Computed values

gaseous TeI, name: tellurium monoiodide by binary-encounter-Bethe (BEB) theory on G0W0 levels//ωB97X-D3(BJ) (remark: not checked against measurements) -> k_iz (Maxwellian, T_e = 2 eV) 9.9e-16 m³/s, k_iz (Maxwellian, T_e = 3 eV) 6e-15 m³/s, k_iz (Maxwellian, T_e = 5 eV) 2.9e-14 m³/s, k_iz (Maxwellian, T_e = 10 eV) 1.1e-13 m³/s
gaseous SnCl2(OiPr), name: dichloro(isopropoxo)tin by binary-encounter-Bethe (BEB) theory on G0W0 levels//ωB97X-D3(BJ) (remark: not checked against measurements) -> k_iz (Maxwellian, T_e = 2 eV) 4.2e-16 m³/s, k_iz (Maxwellian, T_e = 3 eV) 3.8e-15 m³/s, k_iz (Maxwellian, T_e = 5 eV) 2.7e-14 m³/s, k_iz (Maxwellian, T_e = 10 eV) 1.5e-13 m³/s